Al2GdSi2 (P-3m1), (11-20) surface, 6.3 Å film | EV93 | electronic DOS in a window of about ±0.2 eV centered on the Fermi energy: 0.329 states/eV per atom | electron spin polarization in an energy window around E_F: 4.44 % | largest local spin magnetic moment μ_spin: 6.808 μB
PdTi (P4/mmm), Co on the Pd site, 1 in 16 | r2SCAN+rVV10 | substitution energy: 0.9 eV
Zn2AuNi3 (P4/mmm) | AM05 (remark: doubtful: it includes the strain energy of another functional's geometry) | formation enthalpy: -0.2 eV/atom
CoI2O6 (P2_1), (001) surface, 9.3 Å film | HSE06 | nearest-neighbor distance averaged over all atoms: 1.818 Å | extent of the slab's atomic coordinates along the surface normal: 9.664 Å | shortest interatomic distance: 1.766 Å